cubic Mo in No. 229, mixed-character (71°) 1/2⟨111⟩ dislocation, b = 1/2⟨111⟩, line direction ⟨111⟩, slip plane (110), periodic dislocation dipole, core separation 22 Å
functional: GGA-PBEsol
remark: not checked against measurements
dislocation core energy per unit length (core radius rc = b): 0.574 eV/Å
dislocation formation volume per unit length: 2.5 Å³/Å